Calculated properties

| crystal | system | theory | remark | shortest bond from adsorbate O to surface Hf [Å] | shortest hydrogen bond (O-H···F, from the adsorbate's H to the acceptor) [Å] | largest change in O-H bond length on adsorption [Å] | largest change in C-C bond length on adsorption [Å] | largest change in C-O bond length on adsorption [Å] |
|---|---|---|---|---|---|---|---|---|
| hexafluoroacetylacetone (enol) adsorbed on fluorinated monoclinic HfO2(-111), with 18.3 F per nm² | coverage 0.76 per nm², intact | r²SCAN+rVV10 | the surface is metastable, as it has a lower form; a bond of the surface opens | 2.29 | 1.71 | -0.025 | -0.022 | 0.017 |